Within r2SCAN+D3(BJ), TaNb5C3Se6 (Cm) is found to have a mean distance from Nb to its 3 nearest neighbours of 2.244 Å and a mean distance from Ta to its 3 nearest neighbours of 2.223 Å.

Within DFT (r2SCAN), NbTa3C2 (C2/m) is found to have a mean distance from Nb to its 3 nearest neighbours of 2.195 Å.

Within DFT (r2SCAN), Mo2Ta3NbAl2C6 (Pm) is found to have a mean distance from Nb to its 3 nearest neighbours of 2.164 Å and a mean distance from Ta to its 3 nearest neighbours of 2.194 Å.